decomposition of adsorbed CCH2CH2CCCH2CHC to adsorbed CCH2CH2C and adsorbed CCH2CHC on Ir(211) with 3.7 preadsorbed O atoms per nm² (1.09 nm² cell) was studied in r2SCAN+rVV10//rev-vdW-DF2 (remark: the same calculation in rev-vdW-DF2 missed its lab check on clean surfaces' barriers; the layer rearranges into a higher form than its reference, and a lower one may exist), where its activation barrier from the adsorbed reactant equals 0.91 eV.
the cleavage of one Al–Cl bond in adsorbed Al(CH3CH(CH2)CH3)Cl2 to give adsorbed Al(CH3CH(CH2)CH3)Cl and Cl on Al-terminated RuAl(100) was studied in rev-vdW-DF2 (remark: this method missed its lab check), where its activation barrier from the adsorbed reactant equals 0.51 eV and its energy of the transition state relative to the gas-phase reactant equals -1.85 eV.